First-principles data

formula	case	method	remark	result
H-covered Si(001)-2×1, calculated in a cell of four dimers	reaction H* + H* → H2(g) (recombinative desorption) at the two atoms of one dimer (Si-H and Si-H), 1.18 nm² slab cell	HSE06-D3(BJ)//r2SCAN+rVV10 with a CCSD(T) cluster correction	r2SCAN+rVV10 missed its lab check on barriers	activation barrier 2.87 eV; reverse barrier (from the adsorbed products) 0.73 eV
methylated amorphous SiO2 (a model of SiOCH), with 2.8 Si-CH3 and 1.4 OH per nm²	reaction OH* + imidazole → N2C3H3* + H2O, 1.45 nm² cell	HSE06-D3(BJ)//r2SCAN+rVV10	r2SCAN+rVV10 missed its lab check on barriers; one patch of a glass that a learned potential made; the slab may have a lower form	activation barrier (from the adsorbed state) 2.47 eV; transition-state energy (relative to the separated reactants) 1.34 eV